First-principles data

compound & space group & system & method & computed direct band gap [eV] & expt. \\
\hline
cubic NaTaO3 & Pm-3m & - & HSE & 4.609 & NaTaO3 (perovskite, Pnma): band gap = 4.0 eV (approximate) \\
monoclinic Ba1 I1 P1 & No. 9 & -1.2% (100) biaxial strain & GGA-PBE & 0.226 & - \\
defect chalcopyrite ZnGa₂Se₄ & - & - & GGA-PBEsol & 1.426 & band gap = 2.2 eV (defect chalcopyrite, 298 K, approximate) \\
monoclinic Al1 Ga1 In2 N4 & No. 8 & - & HSE06@PBE & 1.891 & - \\